Simulation summary

Crystal & Space group & System & Theory & Remark & Result \\
\hline
AlScTe3 & P3m1 & - & PBE+D3(BJ) & doubtful: the gap is so narrow that the bands may be inverted & harmonic mean of the directional hole effective masses 0.493 m0 \\
quartz (SiO2) & P3121 & - & r²SCAN & doubtful & harmonic mean of the directional hole effective masses 3.288 m0 \\
Al2LuYO6 & P-3m1 & - & GGA-PBEsol & - & harmonic mean of the directional hole effective masses 1.219 m0 \\
Na2H6SnSe6 & - & freestanding sheet & PBEsol+D3(BJ) & - & harmonic mean of the directional hole effective masses 1.608 m0 \\
ZrHf2S6 & P-3m1 & - & LDA & - & harmonic mean of the directional hole effective masses 0.614 m0 \\
K3P & P63/mmc & +3.6% shear strain between [1-100] and [0001] & LDA & doubtful & harmonic mean of the directional hole effective masses 1.508 m0 \\
Sn3CdO4 & P4mm & constrained to the MgSn3O4 lattice & rev-vdW-DF2 & doubtful: the gap is so narrow that the bands may be inverted & harmonic mean of the directional hole effective masses 0.765 m0 \\
natrite (Na2CO3) & - & biaxially strained by +3.6% in the (100) plane & r²SCAN & doubtful & harmonic mean of the directional hole effective masses 3.170 m0 \\
GaInO3 & R32 & (0001)-plane biaxial strain: -2.25%, cell clamped out of plane & PBE+D3(BJ) & doubtful & harmonic mean of the directional hole effective masses 2.249 m0 \\
GaInScN3 & Imm2 & - & LDA & - & harmonic mean of the directional hole effective masses 0.812 m0 \\
ScGaIn4N6 & Cm & constrained to the In4GaAlN6 lattice & r²SCAN & - & harmonic mean of the directional hole effective masses 0.518 m0 \\
cubic BiLi3 & Fm-3m & (001)-plane biaxial strain: +2.4%, cell clamped out of plane & GGA-PBE & - & harmonic mean of the directional hole effective masses 0.218 m0; strain-induced change in total energy 4.095 meV per atom; average in-plane stress (tensile positive) 1.326 GPa \\
W2Mo2STe7 & Pm & -2% uniaxial strain along [100] & r²SCAN & doubtful & harmonic mean of the directional hole effective masses 2.166 m0 \\
NbTaLi2O6 & R-3 & - & GLLB-SC & - & harmonic mean of the directional hole effective masses 2.119 m0 \\
zinc-blende AlP & - & shear strain of +1.5% between the [110] and [001] directions & r²SCAN & - & harmonic mean of the directional hole effective masses 0.366 m0; strain-induced change in total energy 0.973 meV per atom; shearing stress (τ) 1.015 GPa \\
Sr2HfTiO6 & I4/m & +1.2% biaxial strain in the (001) plane & GGA-PBEsol & doubtful & harmonic mean of the directional hole effective masses 1.809 m0 \\